clean monoclinic HfO2(001) surface, surface Hf atom (bonded to 5 O, and to F of the adsorbate; 0.9 Å below the adsorbate-free surface's top heavy atom) beside intact adsorbed SF6, areal coverage of 0.95 per square nanometer | HSE06 ΔSCF on r2SCAN+rVV10 geometries (remark: its lab check passed, but had no case like this; the surface is metastable, as it has a lower form; less sure for a transition metal in a compound) | binding energy offset of the hafnium 4f7/2 photoemission peak from the substrate's own peak: 0.13 eV